{"compound": "thermal atomic layer deposition of Ir on Ir(111) from Ir(CH₂CHCH₂)(CO)₃ and O₂, with Ir(CH₂CHCH₂)(CO)₃ dosed first", "system": "doses: 10 Pa for 2 s then 100 Pa for 10 s, with 5 s purges", "method": "a mean-field microkinetic model on rev-vdW-DF2 (worse than guessing on published processes)", "remark": "this model missed its lab check; the model has no sink for the precursor's carbon, so any that stays limits growth; by-products leave only because the model's crowding weakens their binding; self-limited growth; growth that counts as self-limited may still rise with the dose", "net Ir growth per cycle at 200 °C [atoms/nm²]": 13}